Computed values

r²SCAN+rVV10 predicts that a single F adatom on Mo(211) (remark: not checked against measurements; the slab's magnetism may be an artefact) has an E_ads (vs. isolated atom, negative = bound) of -5.812 eV.
HSE06-D3(BJ)//r²SCAN+rVV10 gives the etch step (*O)2SiF(OH) + HF(g) + NH3(g) → (*O)2SiF2 + H2O(g) + NH3(g) (HF replacing OH, with NH3 as the proton's relay) on OH-terminated a-SiO2, 4.1 OH/nm² (four-coordinate silicon site, initial bond distances 1.59 Å to fluorine and 1.59, 1.61 and 1.63 Å to oxygen, 1.45 nm² cell) (remark: not checked against measurements; one patch of a glass that a learned potential made; one site of one small amorphous model; the reference surface relaxed to a lower form; the surface is metastable, as it has a lower form) a ΔE_rxn (separated reactants → separated products) of -0.16 eV.